VTiGe4 (space group C2/m, #12) by PET-OMAD-S (machine-learned potential) → Voigt–Reuss–Hill shear modulus 70.38 GPa, Hill-averaged Young's modulus 177.6 GPa, isotropic Poisson ratio (VRH) 0.262, aggregate compressional wave velocity VP 5.507 km s⁻¹, polycrystalline shear wave velocity 3.128 km s⁻¹, θD from elastic constants 420.0 K
SiGe9 (space group I-4m2) by HSE06 hybrid DFT → average electron effective mass 0.13 mₑ
YRu2GeAs (space group I4mm, #107) by HSE03 (remark: without LO-TO splitting) → highest phonon wavenumber at q = 0 (without LO–TO splitting) 299 1/cm
Li2Cu2TiS4 (space group I-42m, #121) by DFT (PBEsol) → average volume per atom 18.4 Å3/atom
PtAl4Si (space group P4/mmm, #123) by HSE06 hybrid DFT → average volume per atom 17.4 Å3/atom
Sc2TiPd3 (space group Cmmm, #65) by HSE06 hybrid DFT → computed band gap 0.00 eV
InGaS3 (space group P21/m, #11) by rVV10 → K0 29 GPa
Rh4SiP (space group R-3m, #166) by DFT (PBEsol) → ρ0λ within the basal plane 7.924 10⁻¹⁶ Ω m², out-of-plane (c-axis) ρλ product 7.186 10⁻¹⁶ Ω m², isotropic Poisson ratio (VRH) 0.361, aggregate compressional wave velocity VP 6.040 km s⁻¹, polycrystalline shear wave velocity 2.818 km s⁻¹, θD from elastic constants 392.0 K
alpha-GeSe (space group Pnma), -0.5% uniaxial strain along [010] by rVV10 → strain energy 0.085 meV/atom, σ (uniaxial, tension positive) -0.215 GPa
MgSc2SiO6 (space group R3, #146) by DFT (PBEsol) → average volume per atom 9.9 Å3/atom
Cd2MgS2Te (space group P3m1, #156) by DFT-LDA → E_f -0.78 eV per atom
ZrRuGa (space group P-62m, #189) by MS0 → E_f -0.75 eV per atom